PBEsol on HSE06 geometries predicts that Cr on In's site in bixbyite In2O3 (Ia-3) (charge +2, spin 1/2, on the In site with 6 O at a mean 2.19 Å, about C2 symmetry, nucleus: In with 6 O at 2.09 to 2.37 Å, 3.86 Å from the atom with the most spin, mean of 2 alike) has a quadrupole coupling eQVzz/h of ¹¹⁵In of -180 MHz and a net spin on the atom (in its Voronoi cell) of 0.001 electrons.